vacuum-separated Hf0.5Zr0.5O2 (101) slab containing 3 cation planes and constructed from the tetragonal structure (space group P42/nmc), indexed on a 3.6 × 3.6 × 5.2 Å cell, Hf and Zr in alternate planes, with 4 H2O taken up on each face per 45 Å² cell by r2SCAN+rVV10 (remark: not checked against measurements; it may have no barrier to the lower form; sensitive to the arrangement of H; only metastable) → mean cation Bader charge in cation layer 1 (counted from the face with the higher vacuum level) 2.68 e, mean cation Bader charge in cation layer 2 (counted from the face with the higher vacuum level) 2.68 e, mean cation Bader charge in cation layer 3 (counted from the face with the higher vacuum level) 2.68 e
vacuum-separated HfO2 (112) slab containing 8 cation planes and constructed from the tetragonal structure (space group P42/nmc), indexed on a 3.6 × 3.6 × 5.2 Å cell, with 1 × (O replaced by NH) on each face per 36 Å² cell by r2SCAN+rVV10 (remark: not checked against measurements; it may have no barrier to the lower form; only metastable) → mean cation Bader charge in cation layer 1 (counted from the surface, mean of both faces) 2.57 e, mean cation Bader charge in cation layer 2 (counted from the surface, mean of both faces) 2.64 e, mean cation Bader charge in cation layer 3 (counted from the surface, mean of both faces) 2.68 e, mean cation Bader charge in cation layer 4 (counted from the surface, mean of both faces) 2.67 e
polar o-phase (Pca21) ZrO2 (101) film with 4 layers of metal ions and vacuum on both sides, polar axis c, with 1 × (OH⁻ added on the positive face and H⁺ added on the negative face) per 37 Å² cell by r2SCAN+rVV10 (remark: not checked against measurements) → mean cation Bader charge in cation layer 1 (counted from the polarization's positive face) 2.62 e, mean cation Bader charge in cation layer 2 (counted from the polarization's positive face) 2.66 e, mean cation Bader charge in cation layer 3 (counted from the polarization's positive face) 2.68 e, mean cation Bader charge in cation layer 4 (counted from the polarization's positive face) 2.62 e
unsupported ultrathin film of rutile-phase TiO2 (P42/mnm) consisting of 6 cation planes parallel to (101), 2×1 cell, with 1 × (O replaced by 2 F) on each face per 50 Å² cell by r2SCAN+rVV10 (remark: not checked against measurements) → mean cation Bader charge in cation layer 1 (counted from the surface, mean of both faces) 2.32 e, mean cation Bader charge in cation layer 2 (counted from the surface, mean of both faces) 2.35 e, mean cation Bader charge in cation layer 3 (counted from the surface, mean of both faces) 2.36 e